Simulation summary

We ran vdW-DF2 on the (10-10) surface of Sc4PdNi2Zn (R-3m) (6.5 Å film) and found that its WF is 3.8 eV.